Crystal  Symmetry  Theory  Result
Al₂Au₈Mg  C2/m, No. 12  PBEsol  V/N 16.6 A^3/atom
C₄Hf₆N₃Ti  R3m, No. 160  r2SCAN+D3(BJ)-ATM  density of states within about 0.4 eV of the Fermi energy 0.213 states/eV per atom